Task: estimate the B2GP-PLYP-D3(BJ)//ωB97X-D3(BJ) result for the gas-phase dissociative electron attachment e⁻ + Ti(vinyl)(NMe2)3 → Ti(vinyl)(NMe2)2⁻ (rearranged) + NMe2 (remark: not checked against measurements).
Answer: thermochemical threshold E$_{th}$(0 K) 3.52 eV

Task: estimate the B2GP-PLYP-D3(BJ)//ωB97X-D3(BJ) result for the gas-phase ion-pair formation e⁻ + HfF(NMe2)2 → HfF(NMe2)⁻ + NMe2⁺ (rearranged) + e⁻ (remark: not checked against measurements).
Answer: thermochemical threshold E$_{th}$(0 K) 9.28 eV